According to PET-OMat-S (machine-learned potential), SmLaCrGa6 (F-43m) has a bulk modulus B of 69 GPa.
According to rev-vdW-DF2, GeO₂Sn (P4/nmm) has a CBM effective mass of 0.29 m_0.
According to DFT-PBE, CdS₃Zn₂ (Cmc2₁) has a formation energy per atom of -0.7 eV/atom.
At the HSEsol level, AlGaInSb₃ (P3m1) shows a calculated band gap E_g of 0.5 eV.